* α-cristobalite SiO₂(101) slab with single (Q3) silanols at a coverage of 4.9 nm⁻², surface O atom (bonded to Si, and to Si of the adsorbate; 0.4 Å below the adsorbate-free surface's top heavy atom) beside the adsorbed product of the step O-SiMe3* + SiCl4 → O-SiCl3* + SiMe3Cl (earlier: SiMe3(NMe2) binds at O-H and loses NMe2 as HNMe2), surface coverage 0.61 nm⁻²: r²SCAN ΔSCF on r²SCAN+rVV10 geometries (remark: its lab check passed, but had no case like this; the product may have lower forms) EB(O 1s) (adsorbate-free surface E_vac = 0, calibrated to one experimental line) 538.43 eV, O 1s relative binding energy (substrate line set to zero) 0.45 eV, O 1s CLS in the initial-state approximation, relative to the substrate peak 0.55 eV, O 1s core-level shift from the substrate line (final-state part only) -0.10 eV